Simulation summary

cubic boron arsenide (F-43m, no. 216), interstitial P (P_i), charge +1, no free-carrier scattering | r2SCAN + T-matrix and Boltzmann transport (remark: this method missed its lab check on dopants that give free carriers) | lattice thermal conductivity at 300 K (1e17 defects/cm³): 1410 W/(m K) | lattice thermal conductivity at 300 K (1e18 defects/cm³): 1120 W/(m K) | lattice thermal conductivity at 300 K (1e19 defects/cm³): 425 W/(m K) | lattice thermal conductivity at 300 K (1e20 defects/cm³): 86.7 W/(m K)
ferroelectric lithium tantalate, Ca atom occupying a Li lattice site (Ca_Li) | DD-RSH-CAM (remark: this charge state isn't settled) | distance from the Ca atom to its nearest neighbour, O (charge +1): 2.18 Å | displacement of the Ca atom from the lattice site (charge +1): 0.28 Å | distance from the Ca atom to its nearest neighbour, O (charge 0): 2.19 Å | displacement of the Ca atom from the lattice site (charge 0): 0.22 Å
polar orthorhombic (Pca21) Hf0.5Zr0.5O2 with Gd on 6.25% of the cation sites and compensating vacancies on 1.56% of the O sites, clamped to the polar phase's (001) plane at +2% biaxial strain, in its own lowest orientation, one quasi-random Hf15Zr15Gd2O63 cell | r²SCAN (remark: not checked against measurements) | energy relative to the polar Pca21 film: -14.4 meV per formula unit
Rh(hfac)(CO)2 adsorbed on Rh(211) precovered with 4.5 Si per nm², 1.78 nm² cell, hfac: hexafluoroacetylacetonate | rev-vdW-DF2 | longest Rh-C bond length within the adsorbate: 1.94 Å | longest C-O bond length within the adsorbate: 1.44 Å | Rh-O bond length within the adsorbate: 2.27 Å | longest C-C bond length within the adsorbate: 1.54 Å | longest C-F bond length within the adsorbate: 1.36 Å
regular Si-O bond near the interface of monoclinic HfO2(001) on amorphous SiO2, 0.6 Å into the amorphous SiO2 from interface 2, total charge 0, reaction: Si-O + H2 → Si-H + H-O | r²SCAN (remark: one path at one site in one model; the bonds that change differ from those named; not checked against measurements) | energy of the initial state relative to the neutral site alone and H2 in the gas: -0.03 eV | energy of the transition state relative to the neutral site alone and H2 in the gas: 2.99 eV | energy of the final state relative to the neutral site alone and H2 in the gas: 2.11 eV
copper substituted for aluminum at the coincidence-site-lattice (CSL) interface of NiAl(110) and Ru(0001), one solute atom per 0.93 nm², matched at 8:15 surface cells, rotated by 30°, Ru strained by -0.2% and -2.2% | RPBE (remark: the same calculation in r2SCAN missed its lab check; an idealized interface, with no sites tried inside the Ru; the conductor would break within itself first) | Rice-Wang change in the work of separation per solute atom (negative if embrittling) (solute on the NiAl fracture surface): 0.21 eV
hexafluoroacetylacetone (enol) adsorbed on hydroxylated monoclinic HfO2(001), with 7.6 bridging OH per nm², coverage 0.95 per nm², reacted: split into C5HO2F6 (on Hf) and H (on O), 1 O-H bond opened | HSE06-D3//r2SCAN+rVV10 (remark: not checked against measurements; other products may be lower) | reactive adsorption energy from the gas (negative if exothermic): -1.59 eV
the third transition state in the aqueous cleavage of the Si-O bond of Si(CH3)(OH)2-OSiH3 (a cluster model of a low-k organosilicate) by H2O2 (keeping its O-O bond), 3 further explicit waters, etchant at 1 mol/L, associative path; at this point: Si-O breaks | B3LYP-D4/C-PCM | Si-O distance (bond to the leaving group): 2.334 Å | magnitude of the imaginary frequency: 107 cm-1
a-Ga-Zn-O (cation ratio Ga:Zn = 1:5), O atom (bonded to 2 Ga and 1 Zn; 3.11 Å from the defect) at interstitial H (charge -1; as H on metal; nearest metals Zn at 1.6 Å, Zn at 1.7 Å, Zn at 2.5 Å, Zn at 3.0 Å and Ga at 3.0 Å) | r²SCAN (remark: not checked against measurements; a learned potential made the glass; usually not the lowest form at this charge; includes a lasting rearrangement of the glass; without the cell's charged background, about 0.2 eV higher per unit of positive charge; with the core hole its sign may differ) | initial-state O 1s binding-energy shift (relative to its element's mean in the defect-free film): -0.22 eV | initial-state O 1s binding-energy shift (relative to the same atom without the defect): -0.04 eV
bixbyite indium oxide, Au atom occupying an In lattice site (Au_In), on the In site with 6 O neighbours at a mean 2.19 Å, net spin 1 μB at charge +1 and 0 μB at charge 0, in a metastable form at charge +1 | HSE06 (remark: one charge is never the lowest (negative U)) | transition level above valence band (+1/0): 1.11 eV | transition level below conduction band (+1/0): 1.50 eV
sulfur on the oxygen site near the a-HfO2/1L-MoS2 interface, 1.4 Å into the amorphous HfO2 from interface 2, at a site bonded to 3 Hf | HSE06+D3(BJ) (remark: one site in one model; shallow levels aren't counted; includes a wider rearrangement of the stack; a more oxidized form may be more stable; its depth differs with its charge) | stable charge with the Fermi level at the VBM of monolayer MoS2: 6 e | stable charge with the Fermi level at the CBM of monolayer MoS2: 0.00 e
the reaction CH3OH* → CH2OH* + H* on Ir(211) precovered with 9.1 CO per nm², 1.09 nm² cell | rev-vdW-DF2 (remark: this method missed its lab check on clean surfaces' barriers) | activation barrier from the adsorbed reactant: 0.93 eV | energy of the transition state relative to the gas-phase reactant: 0.30 eV | energy of the transition state less that on the clean surface, both relative to the gas: 0.76 eV
a-In-Ga-O (cation ratio In:Ga = 3:1), In atom (bonded to 5 O and 1 H; to 6 O without the defect; 2.30 Å from the defect) at an O vacancy holding one H (charge -1; as H on metal; the missing O was bonded to 2 In and 2 Ga; nearest metals Ga at 1.8 Å, In at 2.3 Å, In at 2.6 Å, Ga at 3.4 Å and Ga at 3.5 Å) | r²SCAN (remark: not checked against measurements; a learned potential made the glass; the structure isn't a minimum in HSE06; it may ionize in a larger cell; metals trap two of the electrons, and in HSE06 such forms are almost never as stable as charge +1; includes a lasting rearrangement of the glass; without the cell's charged background, about 0.2 eV higher per unit of positive charge; with the core hole its sign may differ) | initial-state In 1s binding-energy shift (relative to its element's mean in the defect-free film): 0.04 eV | initial-state In 1s binding-energy shift (relative to the same atom without the defect): 0.27 eV
wurtzite Zn0.67Mg0.33O with Al on 4.17% of the cation sites and compensating vacancies on 2.08% of the cation sites, stress-free, one quasi-random Zn29Mg16Al2O48 cell, uniform polarization reversal through the layered hexagonal structure | r2SCAN+rVV10 (remark: not checked against measurements) | switching barrier: 39.3 meV per formula unit | energy of the reversed state relative to the start, with the dopants left in place: -2.0 meV per formula unit
sapphire (alumina), Al self-interstitial (Al_i), net spin 1 μB at charge 0 and 0 μB at charge -1, in a metastable form at charge 0 | DD-r2SCAN (remark: such values missed their lab check) | vertical emission energy if radiative (electron capture at charge 0): 0.13 eV | vertical photoionization energy (electron release from charge -1): 3.27 eV | vertical emission energy if radiative (hole capture at charge -1): 6.88 eV | vertical photoionization energy (hole release from charge 0): 10.02 eV
Ga2O3 with an amorphous structure, O atom (neighbours Ga at 1.86 Å (which has 4 O), Ga at 1.88 Å (4 O), Ga at 1.92 Å (2 O); 2.72 Å from the defect) at an O vacancy with one H 2.1 Å away (charge 0; as H on metal; the missing O was bonded to 2 Ga; the metals nearest to the vacant site are Ga at 1.2 Å, Ga at 2.2 Å, Ga at 3.2 Å, Ga at 3.5 Å and Ga at 3.5 Å) | r²SCAN (remark: a learned potential made the glass; this form is never the stable one in HSE06) | net s spin on the atom (in its PAW sphere): 0.006 electrons | net p spin on the atom (in its PAW sphere): 0.022 electrons
amorphous phase of In-Ga-Zn-O with 1:3:2 cation stoichiometry, Zn atom (bonded to 5 O at 1.94 to 2.35 Å), defect-free, quenched sample 6 | LAK on r2SCAN geometries (remark: such values missed their lab check; a learned potential made the glass) | quadrupole coupling C_Q of ⁶⁷Zn: -9.2 MHz
(101) surface of α-cristobalite SiO2 with 4.9 Q³ silanols per nm², reaction Ta-O-H* + SiH3(NiPr2) → Ta-O-SiH3* + HNiPr2 (next cycle's ligand exchange; following O-H* + TaCl5 → O-TaCl4* + HCl and then O-TaCl4* + H2O → O-TaCl3(OH)* + HCl and then O-TaCl3(OH)* + H2O → O-TaCl2(OH)2* + HCl and then O-TaCl2(OH)2* + H2O → O-TaCl(OH)3* + HCl and then O-TaCl(OH)3* + H2O → O-Ta(OH)4* + HCl; the grafted Ta is bonded to one O and one OH of the surface), 1.63 nm² cell | r2SCAN+rVV10 (remark: the saddle covers only a later part of the step) | change in the cell's outward dipole (at the transition state, from the surface before the step): 0.18 e Å
reactant complex of the gas-phase addition MoOCl4 + SiH3N(CH3)2 → Mo(N(CH3)2)(SiH3O)Cl4, singlet | PBE0-D3(BJ)//ωB97X-D3(BJ) (remark: not checked against measurements) | enthalpy at 298 K relative to the separated reactants: -30.5 kJ/mol
Ni3Si (Pm-3m), He trapped at a vacancy of Ni | RPBE on rescaled r2SCAN geometries (remark: not checked against measurements) | log10 of the vacancies per host atom needed to trap half of the He (100 °C): -38.9 | log10 of the vacancies per host atom needed to trap half of the He (400 °C): -21.5 | log10 of the vacancies per host atom needed to trap half of the He (800 °C): -13.4
AlN(0001) slab with a mixed top termination of 75% Al–OH and 25% Al–H2O, N atom (in C8H26HfN4; bonded to H, 2 C and Hf; donating an H bond to O; one of 2 alike) of reacted Hf(NMe2)4 (turned into C8H26HfN4 (with H2 from the slab, on O)), coverage 1.00 per nm² | r2SCAN ΔSCF on r2SCAN+rVV10 geometries (remark: its lab check passed, but had no case like this; the slab has an unscreened polarization field; the surface is metastable, as it has a lower form; other products may be lower) | final-state (screening) part of the N 1s shift (relative to the substrate's own line): 0.85 eV
amorphous phase of In-Ga-Zn-O with 1:4:1 cation stoichiometry, O atom (bonded to 3 Ga; 2.78 Å from the defect) at an O vacancy (charge 0; the missing O was bonded to 3 Ga; nearest metals Ga at 1.5 Å, Ga at 1.6 Å, Ga at 2.6 Å, Ga at 3.5 Å and Zn at 3.5 Å) | r²SCAN (remark: such values missed their lab check; a learned potential made the glass) | quadrupole coupling C_Q of ¹⁷O: 5.98 MHz | field-gradient asymmetry η: 0.27
niobium impurity at the CSL Σ3 (111)[1-10] symmetric tilt boundary in face-centred cubic copper, substituting for Cu 2.1 Å from the boundary plane, one solute atom per 0.66 nm² | r²SCAN (remark: this method missed its lab check) | segregation energy from a substitutional site in bulk Cu (negative if bound): -0.02 eV
amorphous phase of In-Ga-Zn-O with 5:1:6 cation stoichiometry, In atom (bonded to 5 O at 2.11 to 2.19 Å), defect-free, quenched sample 5 | r2SCAN with semicore states (remark: such values missed their lab check, which had only other elements; a learned potential made the glass) | quadrupole coupling C_Q of ¹¹⁵In: 203 MHz